Calculated properties

formula	space group	case	functional	remark	result
non-crystalline In-Ga oxide of metal composition In:Ga = 3:1	-	O atom (of a hydroxyl; neighbours In at 2.21 Å (which has 6 O), In at 2.25 Å (6 O), In at 2.41 Å (7 O); H at 0.973 Å; 0.97 Å from the defect) at interstitial H (charge +1; as a hydroxyl; nearest metals In at 2.7 Å, In at 2.8 Å, In at 2.8 Å, Ga at 3.0 Å and In at 3.2 Å)	HSE06 on r2SCAN geometries	such values missed their lab check; a learned potential made the glass; includes a lasting rearrangement of the glass	electric quadrupole coupling constant C_Q of the O-17 nucleus -6.12 MHz; asymmetry parameter of the nuclear quadrupole interaction 0.16
bare monoclinic-phase ZrO2 (-111) substrate	-	intact adsorbed EtOH, θ = 0.75 nm⁻²	r2SCAN on r2SCAN+rVV10 geometries	-	E_vac(with adsorbate) − E_vac(without adsorbate) -0.45 eV
loss of one Cl atom from adsorbed HfNCl2 to the Hf/N-terminated HfN(100) surface, leaving HfNCl* and Cl*	-	-	RPBE//rev-vdW-DF2	this method puts whole depositions too far uphill; the program warned about an electronic state	surface reaction energy ΔE, each adsorbate in its own cell 0.27 eV
diamond cubic Si	-	Ir on a lattice site, charge 0, spin 1/2, about C3v symmetry, nucleus: Si with 1 Ir at 2.31 Å and 3 Si at 2.35 to 2.39 Å, 2.31 Å from the atom with the most spin, mean of 3 alike	r2SCAN on HSE06 geometries	-	Voronoi spin population of the atom 0.045 electrons
V_O containing one H in a-Ga2O3	-	averaged over sites	r2SCAN + transition-state theory	a learned potential made the glass; not checked against measurements	log10 k_hop(100 °C) in s⁻¹, minimum-E_a H migration between metal cations, defect charge +1 -8.1; log10 k_hop(250 °C) in s⁻¹, minimum-E_a H migration between metal cations, defect charge +1 -1.9; log10 k_hop(400 °C) in s⁻¹, minimum-E_a H migration between metal cations, defect charge +1 1.5
natively oxidised tungsten (modelled by amorphous WO3 with 4.1 OH per square nanometre) against amorphous SiO2 with 4.1 OH per square nanometre	-	initial uptake of tetrakis(ethylmethylamido)hafnium with no inhibitor, precursor partial pressure 10 Pa	transition-state theory on rev-vdW-DF2//r2SCAN+rVV10 (no better than guessing on published processes)	this method missed its lab check on sticking probabilities; first steps on ideal surfaces, not a film's selectivity; one patch of a glass that a learned potential made; the slab has a lower form; this approach missed its lab check on selectivity; uptake on SiO2 may be too high; uptake on oxidised W may be too high	log₁₀ of the uptake-rate ratio of oxidized W to SiO2 at 150 °C 0.0; log₁₀ of the uptake-rate ratio of oxidized W to SiO2 at 250 °C 0.0; log₁₀ of the uptake-rate ratio of oxidized W to SiO2 at 350 °C 0.0
monoclinic HfO2	P21/c, No. 14	O-Sn pair (O_i–Sn_Hf), charge 0, on the O site with 3 Hf at 2.04 to 2.14 Å, atom: Hf with 8 O at 2.07 to 2.28 Å, 2.2 Å from the defect	DFT (r2SCAN)	-	ground-state partial charge on hafnium from Bader analysis 2.66 e; shift in the QTAIM atomic charge of Hf from its value in the defect-free crystal 0.01 e
polar Pca2₁ phase of HfO2 with 3.12 cat.% Te	-	zero external stress, random alloy modelled by one Hf31TeO64 SQS	DFT (PBEsol)	not checked against measurements	Hill-averaged bulk modulus 217 GPa; Hill shear modulus, G_H 111 GPa
single Cl atom adsorbed on clean orthorhombic NiSi(010) (Pnma axes, b shortest)	-	-	transition-state theory on r2SCAN+rVV10	this method missed its lab check on barriers; probably depends on the cell's size; the thin slab distorts; the surface is metastable, as it has a lower form	k_hop per path along the easiest direction (T = 25 °C) 32000 s⁻¹; k_hop per path along the easiest direction (T = 100 °C) 1.3e+06 s⁻¹; k_hop per path along the easiest direction (T = 250 °C) 8.8e+07 s⁻¹; k_hop per path along the easiest direction (T = 400 °C) 9.1e+08 s⁻¹
OH⁻ formation from MnO(OH) by gas-phase DEA with loss of neutral MnO	-	-	PBE0-D3(BJ)//ωB97X-D3(BJ)	not checked against measurements	0 K thermochemical limit for the reaction 1.98 eV
Si2N2O layer on Si(001)	-	Si dangling bond (backed by three Si, a centre of the Pb family) near the interface, 0.8 Å into the Si from interface 1, total charge +1, reaction: Si-H → bare Si + H in a nearby bond	hybrid DFT (HSE06)	one path at one site in one model; this method missed its lab check	energy of the transition state relative to the neutral passivated site alone and a hole at the valence edge of Si 2.18 eV; energy of the final state relative to the neutral passivated site alone and a hole at the valence edge of Si 1.31 eV
P-decorated Σ9 [1-10] (221) symmetrical tilt GB in CsCl-type NiAl (P on Ni sites)	-	1.35 at/nm² of solute	DFT (r2SCAN)	a lower structure may exist	minimum P-Ni distance 2.20 Å; minimum P-Al distance 2.49 Å; Bader charge of the P solute -1.55 e; Δδ_n (normal expansion, relative to clean GB) 0.05 Å
Al-terminated Al3Ta(110) with an adlayer of OH	-	1.4 nm² surface supercell	rev-vdW-DF2	the surface itself rearranges; at best metastable in rev-vdW-DF2; lies above a mixture of thinner and denser layers in rev-vdW-DF2; may be far too high, as forms that rebuild the surface were set aside	surface work function at 17.2 adsorbates/nm² 2.39 eV; mean Bader charge per adsorbate at 17.2 per nm² -0.88 e
InGaZnO4	P2/m	Li on Zn's site next to Si on Ga's site, Ga and Zn ordered in rows, charge 0, atom: Li with 5 O at 1.95 to 2.41 Å, part of the defect	DFT (r2SCAN)	-	ground-state partial charge on lithium from Bader analysis 0.87 e
clean W(110)	-	reaction HfCp(NMe2)3 → Hf(C5H5)(NMe2)2* + NMe2* (HfCp(NMe2)3 = (cyclopentadienyl)tris(dimethylamido)hafnium) at a full inhibitor layer of isopropanol (bound by iPrOH → C3H7O* + ½ H2; 4.0 per nm²), 1.48 nm² surface unit cell	r2SCAN+rVV10	not checked against measurements	energy of the transition state with respect to the separated reactants 2.34 eV; activation barrier relative to the adsorbed state 3.13 eV; E_TS(inhibited) − E_TS(uninhibited), each at its best site 5.30 eV
zircon-type HfSiO4	-	F on the O site, charge 0, spin 1/2, about Cs symmetry, nucleus: O with 1 Si at 1.64 Å and 2 Hf at 2.10 to 2.29 Å, 2.85 Å from the atom with the most spin, mean of 2 alike	hybrid DFT (HSE06)	this charge is never the stable one	¹⁷O Fermi contact term -47.0 MHz; axial component of the ¹⁷O hyperfine tensor, (A∥ − A_iso)/2 -10.3 MHz; Voronoi spin population of the atom 0.075 electrons; integrated s spin density inside the atomic PAW sphere 0.005 electrons; PAW-sphere p spin population of the atom 0.047 electrons
amorphous TiO2 with 4.1 OH per nm²	-	reaction C4H9S* + H* → BuSH at a full inhibitor layer of butanethiol (bound by BuSH + OH* → C4H9S* + H2O; 2.7 per nm²), 1.46 nm² cell	transition-state theory on HSE06-D3(BJ)//r2SCAN+rVV10	r2SCAN+rVV10 missed its lab check on layers' densities and losses; one patch of a glass that a learned potential made; the reference surface relaxed to a lower form	E_a for desorption of the gaseous product (Arrhenius, 250 °C) 1.00 eV; lg(k_des/s⁻¹) for gaseous product desorption, T = 250 °C 8.0
Cu	Fm-3m, No. 225	tin as a solute on the (111) face, Sn substituting for a surface-layer Cu atom at the foot of the close-packed B-type step (triangular microfacet) on unreconstructed vicinal (332), terrace width 11.7 Å, one Sn per 7.6 Å of step	DFT (PBEsol)	-	height h above the ideal (unrelaxed) step edge -1.80 Å; in-plane offset Δx from the unrelaxed step edge in the step-down direction 0.93 Å; minimum Sn-Cu distance 2.54 Å
cubic GaSb	-	-	PBEsol (partly with r2SCAN force constants) + 3- and 4-phonon and isotope scattering	not checked against measurements; the host's gap nearly or wholly closes in this functional	mode-averaged phonon scattering rate at room temperature for a frequency of 0.5 THz 2.0 ns⁻¹; mode-averaged phonon scattering rate at room temperature for a frequency of 1 THz 3.6 ns⁻¹; mode-averaged phonon scattering rate at room temperature for a frequency of 1.5 THz 24 ns⁻¹; mode-averaged phonon scattering rate at room temperature for a frequency of 2 THz 53 ns⁻¹; mode-averaged phonon scattering rate at room temperature for a frequency of 3 THz 99 ns⁻¹
free-standing (111) slab of monoclinic (P21/c) Hf0.5Zr0.5O2 with 5 cation layers	-	Hf planes alternating with Zr planes, H2O coverage: 2 per 49 Å² cell on each face	one-shot HSE06 on r2SCAN+rVV10 orbitals and geometries	the same calculation in r2SCAN+rVV10 missed its lab check	surface formation energy (mean of both faces, relative to the crystal and free H2O at 0 K) 0.36 J m⁻²; adsorption energy per H2O relative to the bare film (negative if favorable) -1.422 eV
the gas-phase reaction IrCp(CO)(N2) → IrCp(N2) + CO	-	-	PBE0-D3(BJ)	not checked against measurements	bond dissociation enthalpy, ΔH_298 281.0 kJ/mol; entropy change of the reaction at 298 K and 1 bar 162 J/(mol K)
reaction NiO(EtCp)* → Ni(EtCp)* + O* on Ni(111)	-	-	harmonic transition-state theory on RPBE//rev-vdW-DF2	-	log10 k_fwd (s⁻¹) at 200 °C 10.9; log10 k_fwd (s⁻¹) at 300 °C 11.3; log10 k_fwd (s⁻¹) at 400 °C 11.5; log10 of the reverse rate constant in s⁻¹ at 300 °C, per site at unit coverages 9.1
non-crystalline In-Zn oxide of metal composition In:Zn = 1:1	-	In atom (with a share of the trapped electrons; neighbours O at 2.13, 2.18, 2.21, 2.22 and 2.62 Å; nearest metal In at 2.93 Å; 2.56 Å from the defect) at interstitial H (charge -1; as a hydroxyl; nearest metals Zn at 2.5 Å, In at 2.6 Å, In at 2.7 Å, Zn at 2.8 Å and In at 2.8 Å)	LAK ΔSCF on r2SCAN geometries	not checked against measurements; a learned potential made the glass; it may ionize in a larger cell; metals trap two of the electrons, and in HSE06 such forms are almost never as stable as charge +1; includes a lasting rearrangement of the glass; without the cell's charged background, about 0.2 eV higher per unit of positive charge	core-electron binding energy shift ΔCEBE of In 3d from the In mean in the defect-free film -0.36 eV
reaction Ti(N(CH3)2)N* + H* → TiN* + HN(CH3)2* on N/Ti-terminated TiN(100)	-	-	RPBE//rev-vdW-DF2	this method puts whole depositions too far uphill	surface reaction energy ΔE, each adsorbate in its own cell 0.54 eV